DFT results

| Compound | Space group | Case | Theory | Remark | Result |
|---|---|---|---|---|---|
| Li2TaNbO6 | R3 | - | revPBE | - | theoretical band-gap energy 3.5 eV |
| Sr2TiMnO6 | P4/mmm, #123 | under biaxial strain of -0.8% in the (001) plane | PBEsol | not the ground state | ε_zz (z normal to the (001) plane) 0.493 % |